Simulation summary

chalcopyrite AgAlS$_{2}$, electrons
functional: r²SCAN+SOC
Seebeck coefficient at 900 K (doping 1e+18 per cm³): -459 μV/K
Seebeck coefficient at 900 K (doping 1e+19 per cm³): -265 μV/K
Seebeck coefficient at 900 K (doping 1e+20 per cm³): -104 μV/K

As$_{2}$Dy$_{2}$Ni (P6$_{3}$/mmc), electrons
functional: r²SCAN+SOC
remark: The undoped crystal's own electrons and holes change the coefficient by 10 μV/K or more up to 10²¹ per cm³ at 300 K, up to 10²¹ at 600 K and up to 10²¹ at 900 K, and the second set's often at heavier doping and lower temperature too. Those values hang on the overlap, and on giving electrons and holes the same relaxation time. r2SCAN can close a real gap. In the DFT code and without spin-orbit coupling, HSE06 gives these bands no gap
Seebeck coefficient at 900 K (doping 1e+18 per cm³): -24 μV/K
Seebeck coefficient at 900 K (doping 1e+19 per cm³): -24 μV/K
Seebeck coefficient at 900 K (doping 1e+20 per cm³): -25 μV/K
Seebeck coefficient at 900 K (doping 1e+21 per cm³): -34 μV/K

Bi$_{2}$O$_{2}$Te (I4/mmm), electrons
functional: HSE06+SOC
Seebeck coefficient at 900 K (doping 1e+18 per cm³): -23 μV/K
Seebeck coefficient at 900 K (doping 1e+19 per cm³): -34 μV/K
Seebeck coefficient at 900 K (doping 1e+20 per cm³): -104 μV/K

HgMgP$_{4}$Sn$_{2}$ (I-4), electrons
functional: r²SCAN+SOC
Seebeck coefficient at 900 K (doping 1e+18 per cm³): -374 μV/K
Seebeck coefficient at 900 K (doping 1e+19 per cm³): -203 μV/K
Seebeck coefficient at 900 K (doping 1e+20 per cm³): -132 μV/K

ordered Ga$_{0.25}$Al$_{0.75}$N (Cm), electrons
functional: HSE06+SOC
Seebeck coefficient at 900 K (doping 1e+18 per cm³): -476 μV/K
Seebeck coefficient at 900 K (doping 1e+19 per cm³): -281 μV/K
Seebeck coefficient at 900 K (doping 1e+20 per cm³): -113 μV/K

Al$_{2}$O$_{14}$P$_{4}$Sr (P-1), electrons
functional: HSE06+SOC
Seebeck coefficient at 900 K (doping 1e+18 per cm³): -578 μV/K
Seebeck coefficient at 900 K (doping 1e+19 per cm³): -381 μV/K
Seebeck coefficient at 900 K (doping 1e+20 per cm³): -194 μV/K
Seebeck coefficient at 900 K (doping 1e+21 per cm³): -58 μV/K

Ag$_{5}$F$_{2}$S$_{4}$V (Amm2), electrons
functional: HSE06+SOC
Seebeck coefficient at 900 K (doping 1e+18 per cm³): -574 μV/K
Seebeck coefficient at 900 K (doping 1e+19 per cm³): -484 μV/K
Seebeck coefficient at 900 K (doping 1e+20 per cm³): -290 μV/K
Seebeck coefficient at 900 K (doping 1e+21 per cm³): -114 μV/K

ZnInGaTeS3 (P1), holes
functional: HSE06+SOC
Seebeck coefficient at 900 K (doping 1e+18 per cm³): 737 μV/K
Seebeck coefficient at 900 K (doping 1e+19 per cm³): 539 μV/K
Seebeck coefficient at 900 K (doping 1e+20 per cm³): 342 μV/K
Seebeck coefficient at 900 K (doping 1e+21 per cm³): 156 μV/K

layered antiperovskite I$_{2}$Na$_{4}$O, electrons
functional: r²SCAN+SOC
Seebeck coefficient at 900 K (doping 1e+18 per cm³): -482 μV/K
Seebeck coefficient at 900 K (doping 1e+19 per cm³): -287 μV/K
Seebeck coefficient at 900 K (doping 1e+20 per cm³): -117 μV/K

Al$_{2}$InN$_{3}$ (Cmc2$_{1}$), holes
functional: HSE06+SOC
Seebeck coefficient at 900 K (doping 1e+18 per cm³): 848 μV/K
Seebeck coefficient at 900 K (doping 1e+19 per cm³): 649 μV/K
Seebeck coefficient at 900 K (doping 1e+20 per cm³): 452 μV/K
Seebeck coefficient at 900 K (doping 1e+21 per cm³): 257 μV/K

CdIn$_{4}$P$_{4}$Se (R3m), holes
functional: HSE06+SOC
Seebeck coefficient at 900 K (doping 1e+18 per cm³): 644 μV/K
Seebeck coefficient at 900 K (doping 1e+19 per cm³): 448 μV/K
Seebeck coefficient at 900 K (doping 1e+20 per cm³): 259 μV/K
Seebeck coefficient at 900 K (doping 1e+21 per cm³): 106 μV/K

Cu$_{2}$GeS$_{4}$Sr (P3$_{2}$21), electrons
functional: HSE06+SOC
Seebeck coefficient at 900 K (doping 1e+18 per cm³): -653 μV/K
Seebeck coefficient at 900 K (doping 1e+19 per cm³): -455 μV/K
Seebeck coefficient at 900 K (doping 1e+20 per cm³): -261 μV/K
Seebeck coefficient at 900 K (doping 1e+21 per cm³): -91 μV/K